Computed values

- AlGa₃In₂P₆ (C2, #5): LDA (remark: doubtful) electron band mass 0.14 mₑ
- M-type yttrium tantalate: r2SCAN+D3(BJ)-ATM (remark: doubtful) electron band mass 1.37 mₑ
- SnGeSi2O8 (P1): PBE electron band mass 0.68 mₑ
- BaSrCd4P4 (C2/m): PBE (remark: doubtful) electron band mass 0.11 mₑ